{"formula": "Mo3Te3Br", "sg": "R-3, rhombohedral", "xc": "r2SCAN+rVV10", "net moment [μB/atom]": 0.00}
{"formula": "ScFe6Sn6", "sg": "P6/mmm", "xc": "PBE", "net moment [μB/atom]": 0.00}
{"formula": "CaSnN2", "sg": "P63/mmc", "xc": "r²SCAN", "net moment [μB/atom]": 0.00}
{"formula": "LiFeTiO4", "sg": "Imma, orthorhombic", "measured": "LiFeTiO4 (spinel, Fd-3m): saturation moment per atom 0.011 μB (not the sample quenched from 1000 C)", "xc": "r2SCAN+rVV10", "net moment [μB/atom]": 0.00}
{"formula": "NaNbTe2", "sg": "P63/mmc, hexagonal", "xc": "PBEsol", "net moment [μB/atom]": 0.00}
{"formula": "Cs2AgCl3", "sg": "Pnma, orthorhombic", "xc": "r2SCAN+rVV10", "net moment [μB/atom]": 0.00}
{"formula": "Ba2CaGa6", "sg": "P6/mmm, hexagonal", "xc": "r²SCAN", "net moment [μB/atom]": 0.00}
{"formula": "Li4ZnF6", "sg": "R3, rhombohedral", "xc": "r²SCAN", "net moment [μB/atom]": 0.00}
{"formula": "ThI3F", "sg": "C2/m", "xc": "r2SCAN+rVV10", "net moment [μB/atom]": 0.00}
{"formula": "Cs2NaBr3", "sg": "Immm", "xc": "r2SCAN+rVV10", "net moment [μB/atom]": 0.00}
{"formula": "Ca3VN3", "sg": "Cmcm, orthorhombic", "xc": "r2SCAN+rVV10", "net moment [μB/atom]": 0.00}
{"formula": "NaBeN", "sg": "P63/mmc", "xc": "r2SCAN+rVV10", "net moment [μB/atom]": 0.00}
{"formula": "SmMg2Cu", "sg": "Cmcm, orthorhombic", "xc": "r²SCAN", "remark": "4f moments left out", "net moment [μB/atom]": 0.00}
{"formula": "InSb (indium monoantimonide)", "sg": "P63/mmc, hexagonal", "xc": "r²SCAN", "net moment [μB/atom]": 0.00}
{"formula": "K2MgCrF6", "sg": "Cmmm", "xc": "r2SCAN+U", "net moment [μB/atom]": 0.00}
{"formula": "AgFeOBr2", "sg": "C2/c, monoclinic", "xc": "r2SCAN+U+rVV10", "net moment [μB/atom]": 0.00}
{"formula": "Na2ZnTiO4", "sg": "Pc, monoclinic", "xc": "r²SCAN", "net moment [μB/atom]": 0.00}
{"formula": "Ni2Te2BrCl", "sg": "Pmm2, orthorhombic", "xc": "r2SCAN+rVV10", "net moment [μB/atom]": 0.00}
{"formula": "CsMgF3", "sg": "Pm-3m", "xc": "r²SCAN", "net moment [μB/atom]": 0.00}
{"formula": "EuNiIr", "sg": "Imma, orthorhombic", "xc": "r²SCAN", "net moment [μB/atom]": 2.11}
{"formula": "BaMnBeP2", "sg": "P42/mmc, tetragonal", "xc": "r²SCAN", "net moment [μB/atom]": 0.00}
{"formula": "LuCrO4", "sg": "I41/amd, tetragonal", "xc": "r²SCAN", "net moment [μB/atom]": 0.17}
{"formula": "HfMn6Ga2Ge4", "sg": "P6/mmm, hexagonal", "xc": "PBE", "net moment [μB/atom]": 0.86}
{"formula": "TiBeGe", "sg": "P4/nmm", "xc": "r2SCAN+rVV10", "net moment [μB/atom]": 0.00}
{"formula": "Ga2Se2S", "sg": "Cc", "xc": "r²SCAN", "net moment [μB/atom]": 0.00}
{"formula": "Mo2ZnN", "sg": "P-3m1, trigonal", "xc": "r²SCAN", "net moment [μB/atom]": 0.00}
{"formula": "vacancy-ordered double perovskite rubidium hexabromopalladate(IV)", "sg": "Fm-3m, cubic", "xc": "HSEsol", "net moment [μB/atom]": 0.00}
{"formula": "double perovskite Cs2AgAsCl6", "xc": "r²SCAN", "net moment [μB/atom]": 0.00}
{"formula": "V4GeBC2", "sg": "P-6m2, hexagonal", "xc": "r²SCAN", "net moment [μB/atom]": 0.00}
{"formula": "Cu2MgO4", "sg": "C2/c, monoclinic", "xc": "LDA", "net moment [μB/atom]": 0.00}
{"formula": "YInSe2", "sg": "R-3m", "xc": "r2SCAN+rVV10", "net moment [μB/atom]": 0.00}
{"formula": "Li4PbO4 (lithium orthoplumbate)", "sg": "P-43m, cubic", "xc": "HSE06", "net moment [μB/atom]": 0.00}